DFT results

formula  symmetry  system  method  remark  result
Si-Si scission by HF(aq) (Si model cluster: Si(SiH3)(OH)2-SiH3)  -  2 further explicit waters, etchant at 1 mol/L, associative path  ωB97M-V/SMD//B3LYP-D4  this method missed its lab check  ΔE_elec of the reactant complex vs. separated reactants -34.3 kJ/mol; electronic energy ΔE of transition state 1 (2 hydrogen transfers and Si–F bond formation) referenced to the free reactants -1.4 kJ/mol; electronic energy of the adduct intermediate relative to the separated reactants -10.8 kJ/mol; ΔE(TS2) relative to separated reactants, Si-Si bond cleavage with 2 H transfers 21.2 kJ/mol; E_elec(PC) rel. to isolated reactants -166.0 kJ/mol
perovskite SrTiO3/SrHfO3 (110) superlattice  -  3 and 1 cation planes in turn, stress-free, space group P21, pseudocubic axes a ≤ b, single domain at 0 K and fixed strain  r2SCAN+rVV10 with PBEsol's Born charges and ε∞  this method missed its lab check; the cell is polar, so this may be a frozen ferroelectric's response; omits the quantum motion that keeps real SrTiO3 non-polar  average static dielectric constant 78.1; out-of-plane static dielectric constant 78.1; static εr (E ∥ a) 102; static permittivity εb 91.9; static permittivity εc 40.2
adsorbed HCl splitting into Cl* and H* on the Al/Rh-terminated RhAl (110) facet precovered with 8.9 O per nm²  -  1.01 nm² cell  RPBE//rev-vdW-DF2  the surface itself rearranges; an adsorbed state may be short-lived; only a state on top of the layer, and a chemisorbed one may have been missed; the saddle has no imaginary mode on a rigid slab; may include a further rebuilding of the surface  activation energy from the adsorbed reactant 0.13 eV
θ-Al2O3  C2/m  F on O's site next to Mg on Al's site, charge -1, spin 1/2, on the O site with 3 Al at a mean 1.83 Å and the Al site with 6 O at a mean 1.93 Å, about C1 symmetry, nucleus: O with 2 Al at 1.74 to 1.79 Å and 1 Mg at 1.99 Å, 3.46 Å from the atom with the most spin  PBEsol on HSE06 geometries  this charge is never the stable one  a_iso(¹⁷O) -72.5 MHz; ¹⁷O anisotropic hfi parameter (A∥ − a)/2 -4.55 MHz; ¹⁷O CQ -2.11 MHz; site spin magnetisation (Voronoi-cell integration) 0.047 electrons
monoclinic (P21/c) Hf0.5Zr0.5O2 with Li on 6.25% of the cation sites and compensating vacancies on 4.69% of the O sites  -  stress-free, one quasi-random Hf15Zr15Li2O61 cell  DFT-r2SCAN  not checked against measurements; the polar phase is strongly distorted  relative energy (polar Pca2_1 phase = 0) -45.0 meV per formula unit
monoclinic HfO2  P21/c  Rh on Hf's site, charge +1, spin 1, about C1 symmetry, nucleus: O with 1 Rh at 1.84 Å and 2 Hf at 2.31 to 2.33 Å, 1.84 Å from the atom with the most spin  DD-PBE0 on HSE06 geometries  -  a_iso(¹⁷O) -16.5 MHz; ¹⁷O anisotropic hfi parameter (A∥ − a)/2 -21.6 MHz; site spin magnetisation (Voronoi-cell integration) 0.445 electrons
O vacancy capturing one H in amorphous In-La-O (In:La = 5:1)  -  Fermi level at the conduction band minimum, against ½O2 and ½H2  DFT-r2SCAN  a learned potential made the glass; not checked against measurements  site-to-site variation (standard deviation) of ΔHf for the defect with charge +1 0.27 eV
layer of (001)-oriented m-HfO2 with an amorphous SiO2 underlayer  -  O atom (bonded to 3 Hf at 1.97 to 2.26 Å; 5.0 Å from the defect's centre; 2.0 Å into the monoclinic HfO2 from the interface) at a regular Si atom (as a self-trapping site) (charge -2; 1.4 Å into the amorphous SiO2 from the interface) in a stack  DFT-HSE06  one small model of the interface; atoms move off their sites  IAO-derived net atomic charge q(O) in the ground state -0.78 e
Cu(111) clean surface  -  reaction Cu(acac)2 → Cu(acac)* + acac* (dissociative adsorption), 0.88 nm² cell  rev-vdW-DF2//r2SCAN+rVV10  not checked against measurements; a bond of the adsorbed molecule has already changed  binding energy before reaction (negative if bound) -1.45 eV
the aqueous cleavage of the Si-C bond of Si(OH)3-CH3 (a cluster model of a low-k organosilicate) by HF  -  6 further explicit waters, etchant at 1 mol/L, associative path  ωB97M-V/C-PCM//B3LYP-D4  this method missed its lab check; the change with temperature is unreliable  per-bond log10 TST rate (rate in s⁻¹) for 1 M etchant at T = 80 °C -14.5
amorphous In-Ga-Zn oxide (In:Ga:Zn = 1:1:4)  -  O atom (bonded to 2 In and 2 Zn at 1.99 to 2.19 Å), defect-free, quenched sample 5  r2SCAN with semicore states  such values missed their lab check; a learned potential made the glass  ¹⁷O C_Q 3.28 MHz
HfZrO4 (HZO)  Pc  Au-for-Hf substitution, net spin 0 μB at charge +1 and 1 μB at charge 0  DFT-r2SCAN  from an extrapolated curve; such barriers missed their lab check, and real ones can be far lower  classical electron capture barrier at charge +1 from the configuration coordinate diagram 1.45 eV